Nb₃VO₈ (Immm) by HSEsol => theoretical band gap 0.00 eV
Tl₃AsSe₃ (R3m) by DFT-PBEsol => theoretical band gap 0.23 eV [lab value: band gap 1.3 eV]